Calculated properties

Within r2SCAN+rVV10, the band of the Si-Cl stretch of Cl bonded to Si (mixed with the motion of the slab's own bonds; the higher in wavenumber of 2 such; one mode per cell) on Cl/Si(100)-(2×1) at 1 ML coverage (one Cl on each dimerized Si) (1.2 nm² supercell) is found to have a ν̃_harm of 589 cm-1.